DFT results

Compound	Space group	Case	Functional	Theoretical band gap [eV]
ordered BeZn0.5Hg0.5S2	P-42m	+0.5% biaxial strain in the (001) plane	HSE06 hybrid DFT	2.98